Task: estimate the HSE06 hybrid DFT result for Y4CaBaO8 (F-43m).
Answer: E_form -3.5 eV atom⁻¹

Q: What does r2SCAN+D3(BJ) give for Sb2Ga2SSe5 (P-3m1)?
A: The E_form is -0.4 eV atom⁻¹.